With vdW-DF, we obtain for orthorhombic B<sub>3</sub>P<sub>2</sub>N (Cmcm) (remark: doubtful: it includes the strain energy of another functional's geometry) an E<sub>form</sub> of -0.37 eV per atom.

With r2SCAN, we obtain for BaCaAs2 (P-6m2) an E<sub>form</sub> of -1.30 eV per atom.